Computed values

At the r2SCAN level, the (0001) surface of LaSm2Th4N7 in P63/mmc shows a surface energy of 1.21 J m⁻².